First-principles data

r2SCAN shifted to the HSE06 gap run on MgZnSnO4 (Imma) finished: onset of direct absorption at 1 per μm = 4.00 eV, theoretical onset above band gap = 0.07 eV, onset of direct absorption at 10 per μm = 4.89 eV, direct absorption at 589 nm = 0.00 per μm, efficiency of an ideal solar cell 0.5 μm thick by direct absorption = 0.0 %
r2SCAN+rVV10 run on C22H14O3 (P-1) finished: volume = 10 Å³/atom
HSE06 run on AgMgF6 (P-1) finished: theoretical least direct gap = 2.10 eV
r2SCAN + spin-orbit coupling run on KYP2S6 (P-1) finished: valence spin splitting = 0.00 meV, valence spin splitting coefficient α = 0.00 eV Å, conduction spin splitting = 0.00 meV, conduction spin splitting coefficient α = 0.00 eV Å
r2SCAN+rVV10 run on TlAuSnTe2 (P2/c) finished: plasma frequency = 1.11 eV, rms Fermi velocity = 4.62 ×10⁵ m/s, resistivity times mean free path = 218 ×10⁻¹⁶ Ω m², lowest plasma frequency = 0.59 eV, highest plasma frequency = 1.65 eV, resistivity times mean free path along best axis = 117 ×10⁻¹⁶ Ω m²
r2SCAN + spin-orbit coupling run on Hg3SnTe2F6 (P-3m1) finished: valence spin splitting = 0.00 meV, valence spin splitting coefficient α = 0.00 eV Å, conduction spin splitting = 0.00 meV, conduction spin splitting coefficient α = 0.00 eV Å
r2SCAN+rVV10 run on beta-gallium(II) selenide (P6_3/mmc) finished: electron density of states mass = 0.60 m_e, effective density of conduction states at 300 K = 1.2e+19 per cm³, distance to the next conduction band = 0.03 eV, hole mass = 0.38 m_e, hole density of states mass = 0.73 m_e, effective density of valence states at 300 K = 1.6e+19 per cm³; vs experimental value: hole mass 0.2 m_e (hexagonal, along c)
r2SCAN run on SrZr(PO4)2 (C2/m) finished: bulk over shear modulus = 1.58, longitudinal sound speed = 5.77 km/s, transverse sound speed = 3.38 km/s, mean sound speed = 3.75 km/s, Debye temperature = 463 K, minimum lattice thermal conductivity = 1.2 W/(m K)
r2SCAN shifted to the HSE06 gap run on YSeF (Cmcm) finished: refractive index at 589 nm (along a) = 2.59, refractive index at 589 nm (along b) = 2.06, refractive index at 589 nm (along c) = 2.13
r2SCAN run on La6CoIn2 (C2/m) finished: interband ε2 (3 eV) = 13, interband ε2 (5 eV) = 7.5
r2SCAN run on HfNb2Au6 (R-3m) finished: states at Fermi level with spin-orbit coupling = 0.32 per eV per atom
r2SCAN run on ordered Mg0.5Cd0.5S (P3m1) (remark: elastically unstable) finished: elastic constant (C11) = 53.4 GPa, elastic constant (C12) = 69.7 GPa, elastic constant (C13) = 34.7 GPa, elastic constant (C33) = 127 GPa, elastic constant (C44) = 6.6 GPa, elastic constant (C14) = -16.9 GPa
r2SCAN+rVV10 shifted to the HSE06 gap run on TlGeBr2Cl (Cm) finished: theoretical onset above band gap = 0.07 eV, onset of direct absorption at 10 per μm = 2.46 eV, direct absorption at 589 nm = 6.3 per μm, efficiency of an ideal solar cell 0.5 μm thick by direct absorption = 30.8 %
r2SCAN run on CsIr2As2 (I4/mmm) finished: interband ε2 (3 eV) = 11, interband ε2 (5 eV) = 4.7
r2SCAN run on MgTiPdIn (P4mm) finished: nearest neighbours (Ti–Pd) = 2.72 Å, nearest neighbours (Mg–Pd) = 2.74 Å, nearest neighbours (Ti–In) = 3.02 Å
r2SCAN+rVV10 shifted to the HSE06 gap run on LiAlP2S6 (C2/c) finished: refractive index at 589 nm (at 39° from c) = 2.30, refractive index at 589 nm (at 43° from a) = 2.39, refractive index at 589 nm (along b) = 2.52
r2SCAN+rVV10 run on Bi3Te2Se (P-3m1) finished: colour CIELAB (L*) = 83, colour CIELAB (a*) = -2, colour CIELAB (b*) = -5, colour CIELAB (C*) = 5
r2SCAN run on ordered ZrAsSe0.5S0.5 (Imm2) finished: mean Bader charge (Zr) = 1.88 e, mean Bader charge (As) = -0.82 e, mean Bader charge (Se) = -1.00 e, mean Bader charge (S) = -1.13 e
r2SCAN run on PtAlSi (F-43m) finished: unscreened plasma energy of free electrons = 7.27 eV, lowest plasmon = 2.33 eV, width of clear window above plasmon = 0.00 eV, plasmonic quality −ε1/ε2 at 633 nm = 2.5, sunlight absorbed by an opaque piece = 31 %, daylight through a 10 nm film = 75 %
r2SCAN run on Na5AlS4 (P21/m) finished: nearest neighbours (Al–S) = 2.27 Å, nearest neighbours (Na–S) = 2.64 Å
r2SCAN+rVV10 run on Mg2Bi (P4/nmm) finished: electrons per atom (filled shells, Bi 6s) = 1.9, band centre from the Fermi level (filled shells, Bi 6s) = -11.77 eV, electrons per atom (filled shells, Bi 6p) = 4.6, band centre from the Fermi level (filled shells, Bi 6p) = -3.40 eV
r2SCAN run on LaRuRhAs2 (I-4m2) finished: states at the Fermi level per eV per atom of its element (La 5d) = 0.63, states at the Fermi level per eV per atom of its element (La 4f) = 0.11, states at the Fermi level per eV per atom of its element (Ru 4d) = 0.47, states at the Fermi level per eV per atom of its element (Rh 4d) = 0.29, states at the Fermi level per eV per atom of its element (As 4s) = 0.031, states at the Fermi level per eV per atom of its element (As 4p) = 0.20
r2SCAN+U run on Li4MnV3O8 (C2/m) finished: energy of formation = -2.4 eV/atom
r2SCAN+rVV10 run on C15H13ClN2O3 (P-1) finished: field gradient Vzz (Cl) = -2.76 ×10²¹ V/m², field gradient's asymmetry (Cl) = 0.46, quadrupole coupling size (Cl) = 5.46 MHz, highest NQR line (Cl) = 2.83 MHz
r2SCAN+U+rVV10 run on Fe(NO3)3·5H2O (P-1) finished: net moment = 0.2 μB/atom
r2SCAN run on Sc2NiSi2 (C2/m) finished: mean Bader charge (Sc) = 1.52 e, mean Bader charge (Ni) = -0.87 e, mean Bader charge (Si) = -1.08 e
r2SCAN run on ordered Rb0.5K1.5SeO3 (P-3) finished: hole mass (in the ab plane) = 5.6 m_e, hole mass (along c) = 4.1 m_e
r2SCAN+rVV10 shifted to the HSE06 gap run on KNpCl6 (R-3) finished: refractive index at long wavelengths = 1.89, electronic permittivity = 3.56, refractive index at 589 nm = 1.96, birefringence at long wavelengths = 0.047, birefringence at 589 nm = 0.060, onset of direct absorption at 1 per μm = 2.87 eV
r2SCAN run on Y5BiP4 (R-3m) finished: mean Bader basin volume (Y) = 15.5 Å³, mean Bader basin volume (Bi) = 40.8 Å³, mean Bader basin volume (P) = 31.4 Å³
r2SCAN run on MoCr3N (Pm-3m) finished: volume = 12 Å³/atom
r2SCAN+rVV10 run on As5Te7I (Cm) finished: energy of formation = 0.0 eV/atom
r2SCAN run on CaPbZn2F8 (I-4) finished: electron mass (in the ab plane) = 1.2 m_e, electron mass (along c) = 6.2 m_e